{"formula": "fluorite-type NiSi2(311) surface", "case": "d_slab = 19.5 Å", "xc": "r2SCAN+rVV10", "work function Φ [eV]": 5.00, "measured": "NiSi2 (Fm-3m): work function = 5.03 eV"}